formula  method  breaking Ru-C bond distance at the TS [Å]  magnitude of the TS imaginary frequency with the slab atoms held fixed [1/cm]  net QTAIM charge on the adsorbate in the transition state [e]  zero-point vibrational energy correction to the forward reaction barrier [eV]
the reaction Ru(cyclo[CCHCHCHCH])(C2H5)(CO)2* → Ru(C2H5)(CO)2* + cyclo[CCHCHCHCH]* on Ru(10-11)  rev-vdW-DF2  3.21  79  -1.25  -0.05